First-principles data

Calculations on the etch step CH2F2(g) → CH2F (on 1 Ge) + F (on 1 Si) (CH2F2 breaking its C-F bond) on clean, dimer-reconstructed Si0.5Ge0.5(100) with buckled dimers in a p(2×2) cell (1.22 nm² slab model) with r²SCAN+rVV10 (remark: one random arrangement of the alloy) yield a fluorine–carbon separation in the transition state for the bond that breaks of 1.75 Å and a lower bound for the imaginary wavenumber at the transition state of 414 1/cm.